First-principles data

GeO₂/Ge(001) interface, Ge atom (bonded to 2 O at 1.77 to 1.78 Å and 2 Ge at 2.44 to 2.46 Å; 0.6 Å into the amorphous GeO2 from the interface) in a stack
functional: HSE06 ΔSCF
remark: atoms' shifts narrowly missed their lab check; one small model of the interface; includes this model's interface dipole
core-level shift (CLS) of Ge 2p from its mean binding energy at interior sites of the germanium layer: 0.94 eV